Computed values

KF (100) on SrMnO₃ (100) | r2SCAN+rVV10 | ideal work of separation (W_sep) 1.98 J m-2 | d_min (film–substrate) 1.98 Å | interface dipole barrier -3.10 eV
YNiAl (space group P-62m, No. 189), (10-10) face, no spin | DFT (r2SCAN) | surface energy per unit area 1.53 J m-2
MgI₂ (0001) on MgB₉N (10-11) | r2SCAN+rVV10 | ideal work of separation (W_sep) 0.349 J m-2 | d_min (film–substrate) 2.50 Å | interface dipole barrier -1.17 eV
VN (100) on Co₂FeAl (100) | r2SCAN+rVV10 | ideal work of separation (W_sep) 4.92 J m-2 | d_min (film–substrate) 1.91 Å | Φ(VN) − Φ(Co₂FeAl) -0.353 eV
Pnma BaCl2(100) on Fd-3m Si(111) | r2SCAN+rVV10 | d_min (film–substrate) 2.24 Å
cubic ZnS (110) on MgSe (100), fit 2 | r2SCAN+rVV10 | ideal work of separation (W_sep) 0.272 J m-2 | d_min (film–substrate) 2.60 Å | interface dipole barrier 0.846 eV
Fm-3m LaSb(100) on P42/mnm SnO2(110) | r2SCAN+rVV10 | d_min (film–substrate) 2.27 Å | interface dipole barrier -2.16 eV
MgCl₂ (0001)/Sc₂O₂S (0001) interface, fit 2 | r2SCAN+rVV10 with HSE06 band edges | valence band offset ΔE_v (positive if lower in Sc₂O₂S) -2.94 eV | conduction band offset ΔE_c (positive if lower in Sc₂O₂S) 0.815 eV
BeO (0001)A/rhombohedral LaAlO₃ (10-11) interface, fit 2 | r2SCAN+rVV10 with HSE06 band edges | valence band offset ΔE_v (positive if lower in LaAlO₃) -3.88 eV | conduction band offset ΔE_c (positive if lower in LaAlO₃) 0.472 eV
Al₂O₃ with a HfPt overlayer | r2SCAN with HSE06 band edges (remark: a learned potential made the glass; doubtful) | hole barrier height 4.42 eV
BaS (100)/CuPN₂ (101) interface | r2SCAN+rVV10 with HSE06 band edges | valence band offset ΔE_v (positive if lower in CuPN₂) 0.381 eV | conduction band offset ΔE_c (positive if lower in CuPN₂) 0.158 eV
Ta3W (space group Immm) | DFT (r2SCAN) | D_calc 17.30 g cm⁻³ | E_hull (compound itself excluded from the hull) -2 meV atom⁻¹ | E_coh 8.02 eV atom⁻¹ | total density of states (TDOS) at E_F 0.86 per eV per atom
ZrSi₂ (010) on MgO (100) | r2SCAN+rVV10 (remark: this method failed a lab check: work of separation) | ideal work of separation (W_sep) 0.967 J m-2
RuAl (100) on B₆O (10-11) | r2SCAN+rVV10 | d_min (film–substrate) 1.99 Å | interface dipole barrier -0.889 eV
1L-HfS₂/1L-MoSe₂ | HSE06 with r2SCAN's spin-orbit shift | calculated bandgap of MoSe₂ 1.79 eV | calculated bandgap of HfS₂ 2.01 eV
Pd₄Al₉O₁₆ (space group P-3m1, No. 164) | DFT (r2SCAN) | shear modulus of elasticity 97 GPa | elastic modulus 250 GPa
Fm-3m TiN(100) on Imma SiB3(110) | r2SCAN+rVV10 | d_min (film–substrate) 1.55 Å | interface dipole barrier -1.72 eV
CaTi₂O₄ (001) on Si₃Ge (210) [diamond structure (310)] | r2SCAN+rVV10 (remark: this method failed a lab check: work of separation) | ideal work of separation (W_sep) 1.84 J m-2
Ni (111)/AlN (0001)A interface | r2SCAN+rVV10 with HSE06 band edges (remark: this method failed a lab check: a barrier's change between two metals on one substrate) | electron barrier height 2.99 eV | hole barrier height 2.66 eV
In0.3125Ga0.6875As0.4375P0.5625/Al0.625Ga0.375As on GaAs(001) | HSE06+SOC | conduction band offset ΔE_c (positive if lower in In₀.₃₁₂₅Ga₀.₆₈₇₅As₀.₄₃₇₅P₀.₅₆₂₅) 0.286 eV | valence band offset ΔE_v (positive if lower in Al₀.₆₂₅Ga₀.₃₇₅As) 0.127 eV | calculated bandgap of In₀.₃₁₂₅Ga₀.₆₈₇₅As₀.₄₃₇₅P₀.₅₆₂₅ 1.54 eV | calculated bandgap of Al₀.₆₂₅Ga₀.₃₇₅As 1.95 eV
GaAs/AlP heterojunction, (110) orientation, at the in-plane lattice constant of GaAs₀.₀₆₂₅P₀.₉₃₇₅ | HSE06+SOC | conduction band offset ΔE_c (positive if lower in GaAs) -0.334 eV | valence band offset ΔE_v (positive if lower in AlP) 1.39 eV | calculated bandgap of GaAs 1.17 eV | calculated bandgap of AlP 2.22 eV
Na₅Mg₆Zn₄Al₅S₂₀ (space group Cm, No. 8) | DFT (r2SCAN) | shear modulus of elasticity 28 GPa | elastic modulus 71 GPa
Sc₃Hf₃BeGe₂ (space group P-62m, No. 189) | DFT-PBEsol | D_calc 8.02 g cm⁻³ | E_hull (compound itself excluded from the hull) 125 meV atom⁻¹ | total density of states (TDOS) at E_F 1.27 per eV per atom
Fm-3m NaF(100) on Ia-3 Sc2O3(100), fit 2 | r2SCAN+rVV10 with HSE06 band edges | valence band offset ΔE_v (positive if lower in Sc₂O₃) -3.01 eV | conduction band offset ΔE_c (positive if lower in Sc₂O₃) 0.139 eV